Computed values

## gas-phase dissociative ionization e⁻ + In(OMe) → In⁺ + OCH3 + 2 e⁻
B2GP-PLYP-D3(BJ)//ωB97X-D3(BJ) results
remark: not checked against measurements
thermochemical threshold energy at 0 K: 9.21 eV

## NH2 adlayer on Si-terminated MnP-type RhSi(011) (b < a < c), simulation cell of 1.58 nm² in the surface plane
RPBE//rev-vdW-DF2 results
remark: not checked against measurements
mean formation energy per adsorbate (0.6 per nm², against NH3(g) and H2(g)): -0.57 eV
mean formation energy per adsorbate (2.5 per nm², against NH3(g) and H2(g)): -0.46 eV
mean formation energy per adsorbate (5.1 per nm², against NH3(g) and H2(g)): -0.45 eV

## hydroxylated α-cristobalite SiO2(101) with 4.9 single silanols per nm², reaction O-H* + Hf(OEt)4 → O-Hf(OEt)3* + EtOH (first ligand exchange), 1.63 nm² slab cell
rev-vdW-DF2//r²SCAN+rVV10 results
remark: r2SCAN+rVV10 missed its lab check on barriers; no saddle was found; the barrier from the intact adsorbed state is unknown
overall barrier (largest rise from any state to a later one, desorption included): 0.84 eV

## dissociative ionization of gaseous ReO3(NH2) into ReO2(NH2) + O⁺ + 2 e⁻ by electron impact
B2GP-PLYP-D3(BJ)//ωB97X-D3(BJ) results
remark: not checked against measurements
thermochemical threshold energy at 0 K: 19.67 eV

## Si3Ge:B (P-4m2, [B] = 3.8×10²⁰ cm⁻³, 3.12% of Ge sites), ordered alloy, periodically repeated neutral dopants, lattice constants fixed at the undoped r2SCAN values, no SOC
HSE06 on r²SCAN geometries results
remark: not checked against measurements
energy of the conduction valley at 0.33 of the way from Γ to Z relative to the band edge (undoped host): 0.180 eV
change on doping in the energy of the conduction valley at 0.33 of the way from Γ to Z relative to the band edge: -0.012 eV

## transition state 1 in the aqueous-phase Si–O scission of the SiO2 model cluster Si(OH)2F-OSi(OH)3 by H3PO4, 3 further explicit waters, etchant at 1 mol/L, associative path; at this point: Si-O forms
ωB97M-V/SMD//B3LYP-D4 results
Si-O Wiberg bond order (bond to the leaving group): 0.74
intrinsic atomic orbital charge on the central Si: 1.97 e
intrinsic atomic orbital charge on the leaving O: -1.02 e
Si-O Wiberg bond order (forming bond): 0.20

## interstitial H near the interface of fully strained Si0.75Ge0.25 on Si(001), 8.3 Å deep in Si0.75Ge0.25 from interface 1, bonded to 2 Si in the +1 charge state and to 1 Si in the -1 state
HISS results
remark: one site in one model; a metastable level in HSE06; the same calculation in HSE06 missed its lab check
transition level above valence band of Si0.75Ge0.25 (+1/0): 0.95 eV
transition level above valence band of Si0.75Ge0.25 (0/-1): 0.47 eV

## gas-phase reaction GaCl2(OMe) → GaHCl2 + HCHO
transition-state theory on ωB97M-V//PBE0-D3(BJ) results
remark: not checked against measurements
log10 of the high-pressure rate constant in s⁻¹ (200 °C): -5.3
log10 of the high-pressure rate constant in s⁻¹ (300 °C): -2.1
log10 of the high-pressure rate constant in s⁻¹ (400 °C): 0.2

## H2SO4 attack on a Si(OSiH3)(OH)2-OSiH3 cluster representing SiO2 with Si–O bond rupture in aqueous medium, 3 additional explicit water molecules, 1 M preassociated etchant, associative pathway
r²SCAN-D4/SMD//B3LYP-D4 results
remark: this method missed its lab check; the change with temperature is unreliable
log10 of the Eyring rate per bond in s⁻¹ (80 °C, 1 mol/L of preassociated etchant): 0.7
log10 of the Eyring rate per bond in s⁻¹ (160 °C, 1 mol/L of preassociated etchant): 1.0

## gallium phosphide, Ni at an interstitial site
HSE06 results
remark: a lower state may be missing; this method missed its lab check on levels
emission width at 300 K (electron capture at charge +1): 0.25 eV

## otherwise H-covered 4H-SiC(0001) with bilayer steps, reaction SiH2(g) + CH3* → CH2(SiH3)* (insertion in a surface bond) at a surface C atom at a step's edge, a neighbouring C bears H, 2.62 nm² cell
ωB97M-V//r²SCAN+rVV10 results
remark: not checked against measurements
activation barrier (from the adsorbed state): 1.38 eV
reverse barrier: 3.00 eV

## ScCp2Cl dechlorination (ScCp2Cl* + Al(CH3)2* → ScCp2* + Al(CH3)2Cl*) over Al/Sc-terminated Al3Sc(111)
harmonic transition-state theory on rev-vdW-DF2 results
remark: this method missed its lab check on barriers; the saddle is only one stage's, and another may be higher; DFT didn't follow the whole path
log10 of the forward rate constant in s⁻¹ (200 °C, per site at unit coverages): 7.1
log10 of the forward rate constant in s⁻¹ (300 °C, per site at unit coverages): 8.0
log10 of the forward rate constant in s⁻¹ (400 °C, per site at unit coverages): 8.6
log10 of the backward rate constant in s⁻¹ (300 °C, per site at unit coverages): 9.1

## gaseous Si(OH)(OEt)3, name: triethoxy(hydroxy)silane
ωB97M-V//ωB97X-D3(BJ) results
O 2p share of the orbital emptied by vertical ionization: 73 %
C 2p share of the orbital emptied by vertical ionization: 17 %
H 1s share of the orbital emptied by vertical ionization: 7 %
root-mean-square radius of the orbital emptied by vertical ionization: 2.1 Å

## interstitial Mg atom in amorphous hydrogenated silicon carbonitride, a-SiCN:H, containing 39 at.% H, charge q = 0, average of all cells
r2SCAN results
remark: the glass is a bond-switching model
Bader charge of Mg (at the start of migration): 1.67 e
net spin moment (at the start of migration): 0 μB
distance from Mg to its nearest atom (at the start of migration): 1.90 Å
strain energy of the glass (at the start of migration): 4.64 eV

## Al(110) + 4.4 I/nm² (adsorbed on the bare surface), removal of one surface atom as Al(g), lateral cell area of 0.90 nm²
rev-vdW-DF2//r²SCAN+rVV10 results
remark: not checked against measurements; an upper bound
removal energy (at the easiest site found, with any ligands taken from the surface): 3.57 eV

## isolated system of one neutral indium atom and one neutral tungsten atom, lowest electronic state found, relative to the separated-atom limit
scalar-relativistic LDA results
remark: not checked against measurements; lacks spin-orbit coupling, which matters here
interaction energy (1.8 Å apart): 7.666 eV
interaction energy (2 Å apart): 2.099 eV
interaction energy (2.2 Å apart): -0.635 eV
interaction energy (2.4 Å apart): -2.062 eV
interaction energy (2.6 Å apart): -2.596 eV

## H loss from adsorbed C2H2 to give CHC* and H* on the Ni/Si termination of NiSi(111) in the presence of preadsorbed Si (13.0 atoms nm⁻²), simulation cell of 1.16 nm² in the surface plane
harmonic transition-state theory on RPBE//rev-vdW-DF2 results
log10 of the forward rate constant in s⁻¹ (200 °C): -3.1
log10 of the forward rate constant in s⁻¹ (300 °C): -0.2
log10 of the forward rate constant in s⁻¹ (400 °C): 1.9
log10 of the backward rate constant in s⁻¹ (300 °C, per site at unit coverages): 3.5
log10 of the reaction probability per collision from the gas (300 °C): -3.3

## Cl-covered monoclinic HfO2(-111), 9.2 Cl atoms/nm², ligand transfer Cl* + Hacac → acac* + HCl, which hands acac to a top Hf atom (originally bonded to 4 O and 3 Cl), lateral cell area of 1.31 nm²
ωB97M-V//r²SCAN+rVV10 results
remark: not checked against measurements; includes the strain of a crowded layer
adsorption energy before reaction (negative if bound): -0.63 eV

## short-circuited MoN(0001)/GaN(0001)/MoN(0001) capacitor with a wurtzite film and N-terminated electrodes, idealized single-domain stack with sharp interfaces, film of 8 cation planes, its in-plane lattice imposed on MoN (NiAs prototype)
RPBE on r²SCAN+rVV10 geometries results
remark: the same calculation in HSE06 missed its lab check; an electrode reconstructed; carriers spilled into the film in r2SCAN+rVV10, so barriers and fields reflect a pinned band edge, not the interface; in GaN, electron barriers came out too high and hole barriers too low
electron barrier (interface that the polarization points away from): -0.82 eV
electron barrier (interface that the polarization points toward): 1.39 eV
hole barrier (interface that the polarization points away from): 2.78 eV
hole barrier (interface that the polarization points toward): 0.57 eV

## Al adatom on monolayer 1H-MoS2 (free-standing, one S vacancy in the upper face) under 2% biaxial tension, adsorption site on approach from below
r²SCAN+rVV10 results
Bader charge of Al: 1.01 e
Hirshfeld moment of Al: 0.01 μB
net spin moment: 1 μB
shortest Al-S distance: 2.54 Å
shortest Al-Mo distance: 3.20 Å

## VBr2 [C2/m]
RPBE//rev-vdW-DF2 results
remark: open d shells are described poorly without a U; only collinear orders in a small cell were searched
net magnetic moment per formula unit: 0.00 μB
largest atomic moment: 2.61 μB

## oxygen vacancy near the interface of (0001)-oriented Al0.25Ga0.75N with Al2O3, 2.7 Å into amorphous Al2O3 from interface 1 (Ga face, (0001), of Al0.25Ga0.75N), site bonded to 4 Al
HISS results
remark: one site in one model; includes a wider rearrangement of the stack; not converged with the cell's size; a lower structure may be missing; the same calculation in HSE06 missed its lab check
transition level above valence band of Al0.25Ga0.75N (+2/0): 3.90 eV

## host O atom near the interface of a-Al2O3 on a-InGaZn4O7, 1.9 Å into the amorphous Al2O3 from interface 1, total charge +1, reaction: O-H → H on another O, sought towards the channel's middle
HISS + transition-state theory with a kT/h prefactor results
remark: one path at one site in one model; not checked against measurements
log10 of the zero-point-corrected forward rate per second (at 125 °C): -8.0
log10 of the zero-point-corrected forward rate per second (at 400 °C): 0.8

## Al-site Sn at the [1-10] symmetric tilt Σ3 (112) grain boundary in CsCl-type NiAl, 1 solute atom per 0.80 nm²
PBEsol results
remark: not checked against measurements
segregation energy from a substitutional site in bulk NiAl (negative if bound) (most stable site): -0.31 eV